| crystal | symmetry | case | functional | volume [Å³ per atom] |
|---|---|---|---|---|
| Ta2Mo3Co3 | Amm2, No. 38 | under 9 GPa | PBEsol | 14 |